Calculated properties

HSE06 on r2SCAN geometries gives a Zn atom (bonded to 4 O; 3.74 Å from the defect) at an O vacancy (charge 0; the missing O was bonded to 1 In, 1 Ga and 2 Zn; nearest metals Ga at 1.6 Å, Zn at 1.9 Å, Zn at 2.5 Å, In at 2.5 Å and Ga at 3.5 Å) in a-InGaZnO4 (cooling rate 3 K/ps) (remark: such values missed their lab check; a learned potential made the glass) a ⁶⁷Zn NQCC (C_Q) of 27.2 MHz.
HSE06 on r2SCAN geometries predicts that a Zn atom (bonded to 5 O at 2.00 to 2.21 Å) in amorphous 2:1:1 indium-gallium-zinc oxide (defect-free quenched configuration #6) (remark: such values missed their lab check; a learned potential made the glass; the sign means little, as η is near 1) has a ⁶⁷Zn NQCC (C_Q) of -17.5 MHz.
LAK on r2SCAN geometries gives a Zn atom (bonded to 4 O; 3.96 Å from the defect) at an O vacancy (charge +2; the missing O was bonded to 2 In and 1 Zn; nearest metals In at 2.1 Å, In at 2.4 Å, Zn at 2.7 Å, Ga at 3.1 Å and Zn at 3.4 Å) in amorphous 2:1:2 indium-gallium-zinc oxide (remark: such values missed their lab check; a learned potential made the glass) a ⁶⁷Zn NQCC (C_Q) of -19.8 MHz.
HSE06 on r2SCAN geometries predicts that a Zn atom (bonded to 5 O; 3.11 Å from the defect) at an O vacancy (charge 0; the missing O was bonded to 3 In and 1 Zn; nearest metals In at 1.7 Å, In at 2.1 Å, Zn at 2.4 Å, In at 2.7 Å and Zn at 3.1 Å) in amorphous 4:2:3 indium-gallium-zinc oxide (remark: such values missed their lab check; a learned potential made the glass; it may ionize in a larger cell) has a ⁶⁷Zn NQCC (C_Q) of -13.6 MHz.
LAK on r2SCAN geometries predicts that a Zn atom (bonded to 4 O; 3.39 Å from the defect) at an O vacancy holding two H (charge +2; as one H on metal and a hydroxyl; the missing O was bonded to 1 In and 3 Zn; nearest metals Zn at 2.0 Å, Zn at 2.3 Å, Zn at 2.4 Å, In at 2.4 Å and Zn at 3.2 Å) in indium zinc oxide (amorphous, 1 In per 3 Zn) (remark: such values missed their lab check; a learned potential made the glass) has a ⁶⁷Zn NQCC (C_Q) of 39.9 MHz.
DFT-r2SCAN gives a Zn atom (bonded to 4 O at 1.91 to 2.03 Å) in amorphous 1:3:2 indium-gallium-zinc oxide (defect-free quenched configuration #7) (remark: such values missed their lab check; a learned potential made the glass) a ⁶⁷Zn NQCC (C_Q) of -15.4 MHz and a ηQ of 0.79.
DFT-r2SCAN gives a Zn atom (bonded to 5 O; to 4 O without the defect; 3.22 Å from the defect) at an O vacancy holding one H (charge +1; as H on metal; the missing O was bonded to 2 In and 2 Zn; nearest metals In at 1.9 Å, Zn at 1.9 Å, In at 2.4 Å, Zn at 2.4 Å and Zn at 3.7 Å) in amorphous 2:1:3 indium-gallium-zinc oxide (remark: such values missed their lab check; a learned potential made the glass) a ⁶⁷Zn NQCC (C_Q) of -17.6 MHz and a ηQ of 0.22.
LAK on r2SCAN geometries predicts that a Zn atom (bonded to 4 O; 3.33 Å from the defect) at an O vacancy (charge 0; the missing O was bonded to 3 In; nearest metals In at 1.3 Å, In at 2.2 Å, In at 3.0 Å, Zn at 3.3 Å and In at 3.3 Å) in amorphous 5:1:6 indium-gallium-zinc oxide (remark: such values missed their lab check; a learned potential made the glass; includes a lasting rearrangement of the glass) has a ⁶⁷Zn NQCC (C_Q) of 25.8 MHz.